Computed values

Co5Si (space group Pmmn), (130) facet, terminated by Co5Si over Co5Si
functional: r2SCAN meta-GGA
directionally averaged tensile surface stress: 3.5 N/m

CeCoIn5 (space group P4/mmm), (100) facet, terminated by a half-occupied layer of In over CeCoIn2
functional: r2SCAN meta-GGA
directionally averaged tensile surface stress: 0.8 N/m

Ba3Pt2O7 (space group Cc), (010) facet, terminated by 3 O over Ba3Pt3O2
functional: r2SCAN meta-GGA
directionally averaged tensile surface stress: -0.3 N/m

CaPtSb (space group Pnma), (001) facet, terminated by PtSb over Ca
functional: r2SCAN meta-GGA
directionally averaged tensile surface stress: 0.7 N/m

Ti2Si (space group I4/mcm), (100) surface, ending in half a plane of Si over Ti
functional: r2SCAN meta-GGA
directionally averaged tensile surface stress: 2.1 N/m

Na2Cu2ZrS4 (space group C2/m), (001) facet, terminated by Na over S
functional: r2SCAN meta-GGA
directionally averaged tensile surface stress: -0.2 N/m

Zr4GaSi (space group I422), (100) facet, terminated by 2 Zr over GaSi
functional: r2SCAN meta-GGA
directionally averaged tensile surface stress: 0.2 N/m

frohbergite (FeTe2), (010) facet, terminated by Te over Fe
functional: r2SCAN meta-GGA
directionally averaged tensile surface stress: 0.7 N/m

Zr3Ga2 (space group P4/mbm), (201) facet, terminated by Ga over Zr
functional: r2SCAN meta-GGA
directionally averaged tensile surface stress: 1.4 N/m

In2Cr3O8 (space group C2/m), (001) facet, terminated by a half-occupied layer of O over a half-occupied layer of Cr, a half-occupied layer of O and In
functional: r2SCAN meta-GGA
directionally averaged tensile surface stress: 1.0 N/m

Chevrel-phase TbMo6S8, (11-20) facet, terminated by a half-occupied layer of S over a half-occupied layer of S and Mo
functional: r2SCAN meta-GGA
directionally averaged tensile surface stress: 1.2 N/m

VIrSi (space group Pnma), (210) facet, terminated by Si over V
functional: r2SCAN meta-GGA
directionally averaged tensile surface stress: 2.4 N/m